Calculations on a Mo atom (bonded to 6 C) of intact adsorbed Mo(CO)6 on clean AlN(10-10) (coverage 1.08 × 10¹⁴ cm⁻²) with r²SCAN ΔSCF on r²SCAN+rVV10 geometries (remark: not checked against measurements; a bond of the surface opens; less sure for a transition metal in a compound) yield a Mo 3d5/2 chemical shift relative to Mo bonded to 6 C in gas-phase hexacarbonylmolybdenum(0) of -2.55 eV, an initial-state part of the Mo 3d5/2 shift (relative to Mo bonded to 6 C in gaseous hexacarbonylmolybdenum) of -1.26 eV and a final-state (screening) part of the Mo 3d5/2 shift (relative to Mo bonded to 6 C in gaseous hexacarbonylmolybdenum) of -1.29 eV.
Calculations on a Mo atom (in Cl2MoO; bonded to O and 2 Cl, and to 2 Si and 2 Ti of the surface) of reacted MoOCl4 (split into Cl2Mo (on Si and Ti), O (on Si and Ti) and 2 × Cl (on Ti)) on clean (001) face of TiSi2 in the C54 structure (coverage 0.64 × 10¹⁴ cm⁻²) with RPBE ΔSCF on r²SCAN+rVV10 geometries (remark: not checked against measurements; the thin slab distorts; the surface is metastable, as it has a lower form; other products may be lower; less sure for a transition metal in a compound) yield a vacuum-referenced Mo 3d5/2 BE shift (WF of the adsorbate-free surface added) from Mo coordinated to O and 4 Cl in MoOCl4 vapor of -8.27 eV.